Computed values

rSCAN run on tetragonal calcium fluoride in P42/mnm, no. 136, at 2.5 gigapascals (remark: doubtful: it includes the strain energy of another functional's geometry) finished: enthalpy referenced to the fluorite-type polymorph = 123.2 meV/atom